formula, symmetry, system, functional, density of states within about 0.4 eV of the Fermi energy [states/eV per atom]
C2 Ta1 Zr1, R-3m, -, HSE06, 0.203
Bi1 Ga1 Ge2 Te5, R3m, "neutral native bismuth interstitial (Bi_i), supercell of 36 atoms", OFR2, 0.326